[DFT-HSE06] LiNbO3-type ZnGeO3 (R3c, #161): atomic volume = 9.5 Å3/atom
[DFT-r2SCAN] CdV2O5 (Cmcm, #63): ρ = 4.33 g cm⁻³, decomposition energy (negative if stable) = 37 meV per atom, cohesion energy = 5.37 eV per atom
[DFT-PBEsol] Zr7NbNi8BAs7 (Pm, #6): heat of formation = -0.89 eV per atom
[DFT-r2SCAN] Ca4Bi2O9 (P-3c1), (0001) surface: surface energy γ = 0.87 J/m^2
[DFT-r2SCAN] Ac3VO7 (P63): rigidity modulus = 41 GPa, Young's modulus = 109 GPa
[DFT-r2SCAN] Sr3Rh2O9(10-14) slab (R-3c, #167): surface energy γ = 0.69 J/m^2
[HSEsol] BeGaAlGeN4 (I-4, #82): calculated lowest direct bandgap = 4.45 eV, ρ = 4.95 g cm⁻³, decomposition energy (negative if stable) = 29 meV per atom
[r2SCAN+rVV10] NaHoGe2Te4 (R-3m, #166): ρ = 5.99 g cm⁻³, decomposition energy (negative if stable) = 70 meV per atom
[r2SCAN+rVV10] YBi3S6 (R-3m, #166): heat of formation = -0.89 eV per atom
[DFT-r2SCAN] Ag2Sb2O7 (Fd-3m, #227), neutral O vacancy: change in net spin moment caused by a single vacancy = 0.14 μ_B
[DFT-r2SCAN] calcite-type CdCO3: ρ = 4.98 g cm⁻³, decomposition energy (negative if stable) = -183 meV per atom, cohesion energy = 4.92 eV per atom [lab value: density = 5.026 g/cm³ (hexagonal)]
[DFT-r2SCAN] Na3IrAu2Sn3(20-21) slab (P-62m, #189): surface energy γ = 0.67 J/m^2
[G₀W₀@r2SCAN] Ca8Au3Si12 (Amm2, #38), start: r²SCAN: G0W0 quasiparticle weight at the Fermi level (r2SCAN starting point) = 0.70, quasiparticle band narrowing at the Fermi energy (G₀W₀ on top of r²SCAN) = -11 %, G0W0 occupied bandwidth (r2SCAN starting point) = 8.53 eV
[HSEsol] NaLiMg3Zn3Be4Sc2Se14 (Pm, #6): net magnetization = 0.00 μ_B/atom
[DFT-r2SCAN] HfZr4N (C2/c, #15): atomic volume = 20.0 Å3/atom
[DFT-r2SCAN] La2IrI2 (R-3m) (remark: the magnetic order is undecided): largest atomic magnetic moment = 0.10 μ_B, saturation magnetisation μ_0M_s = 0.05 T, magnitude of the spin polarization at the Fermi level = 6 %
[DFT-r2SCAN] BiInSn6Te8 (P4/mmm): net magnetization = 0.00 μ_B/atom
[DFT-r2SCAN] Nb2Mn2Co4Sb3As (C2): largest atomic magnetic moment = 3.91 μ_B, saturation magnetisation μ_0M_s = 0.47 T, magnitude of the spin polarization at the Fermi level = 100 %, ferromagnetic stabilization energy relative to the lowest competing magnetic order = 57.1 meV per magnetic atom
[DFT-r2SCAN] SrCu2O2 (C2/m, #12): heat of formation = -1.45 eV per atom
[r2SCAN+rVV10] Li3Lu3Pd4Te14(0001) slab (P3m1, #156): surface energy γ = 0.16 J/m^2
[DFT-r2SCAN] Ba6In2Al10O23(O2) (C2, #5): net magnetization = 0.00 μ_B/atom
[r2SCAN with the RPA's correction] TiTaPd6 (P63/mmc, #194), neutral Pd vacancy: V_Pd formation energy (RPA-corrected) = 2.45 eV
[DFT-r2SCAN] Dy9Y6H4O15F11 (Cm, #8): bulk elastic modulus = 145 GPa
[DFT-r2SCAN] Nb5Ga3Al18 (Cmmm, #65): bulk elastic modulus = 126 GPa
[DFT-r2SCAN] TaMnCo2 (Fm-3m), (211) surface: surface energy γ = 3.02 J/m^2
[DFT-r2SCAN] LiFe2Ir4Ga (P4/mmm, #123): atomic volume = 13.2 Å3/atom
[DFT-r2SCAN] ordered Hg0.5Cd0.5S (I-42d, #122): high-frequency dielectric constant ε_∞ (r2SCAN) = 7.30
[DFT-r2SCAN] NdFe2Si2(103) slab (I4/mmm, #139): work function = 3.72 eV
[DFT-r2SCAN] Si16C15O(100) slab (Pm, #6): surface energy γ = 1.98 J/m^2
[DFT-r2SCAN] Cs3Ta2As4O12Cl (P21/c): net magnetization = 0.00 μ_B/atom
[DFT-r2SCAN] Fe2CoGe (Cmcm, #63): average surface energy γ_avg of the Wulff particle = 1.46 J/m^2, flatness of the minimum-surface-energy crystal shape = 1.04, elongation of the equilibrium crystal shape = 1.18, particle sphericity from the Wulff construction = 0.90, formation energy ΔE_f for a 5 nm crystallite = 0.103 eV per atom
[r2SCAN+rVV10] Cs2RbIn2AlSe6 (I4/mcm, #140): ρ = 4.84 g cm⁻³, decomposition energy (negative if stable) = 38 meV per atom, cohesion energy = 3.49 eV per atom